Si(001)–SiO2 interface model 3, O atom (bonded to 2 Si at 1.62 Å with an angle of 152°; 2.0 Å from the defect's centre; 0.1 Å into the amorphous SiO2 from the interface) at a Si dangling bond (backed by two Si and one O) with added F (charge 0; 0.2 Å into the Si from the interface) in a stack; PBEsol ΔSCF on HSE06 geometries (remark: atoms' shifts narrowly missed their lab check; one small model of the interface); O 1s core-electron binding energy shift (ΔCEBE), zeroed at the interior average of the amorphous SiO2 film without the defect -0.81 eV; initial-state component of the O 1s binding-energy shift, referenced to the average peak position inside the pristine a-SiO2 0.10 eV; ΔBE(O 1s), final-state component, w.r.t. avg. BE inside defect-free a-SiO2 -0.91 eV